r2SCAN meta-GGA predicts that the (001) surface plane of SrTi₃O₇ (space group P2₁/m, No. 11) has an E_surf of 1.04 J/m2.

r2SCAN meta-GGA predicts that Se₄S (space group P3₂21, No. 154) has a bulk modulus K of 13 GPa.